First-principles data

[transition-state theory on HSE06-D3(BJ)//r²SCAN+rVV10] methylated amorphous SiO2 (a model of SiOCH), with 2.8 Si-CH3 and 1.4 OH per nm², tris(acetylacetonato)ruthenium adsorbed on a full inhibitor layer of bis(dimethylamino)dimethylsilane (bound by SiMe2(NMe2)2 + H* → SiC4H12N* + C2H7N; 0.7 per nm²), 1.45 nm² cell, gas at 10 Pa (remark: not checked against measurements; crowded by its periodic images; one patch of a glass that a learned potential made; the slab may have a lower form; with estimated vibrations): base-10 logarithm of the equilibrium fractional coverage of the intact adsorbate at 250 °C, without reactions = -5.1
[transition-state theory on r²SCAN+rVV10] non-crystalline Si3N4 with 4.3 surface NH2 and 4.3 surface NH per square nanometer, tricarbonyl(trimethylenemethane)ruthenium adsorbed on a full inhibitor layer of benzoic acid (bound by PhCOOH + NH2* → C7H5O2* + NH3; 4.3 per nm²), less one molecule per cell,, supercell area 1.16 nm², p_gas = 10 Pa (remark: not checked against measurements; one patch of a glass that a learned potential made; the slab has a lower form; with estimated vibrations): base-10 logarithm of the equilibrium fractional coverage of the intact adsorbate at 250 °C, without reactions = -8.9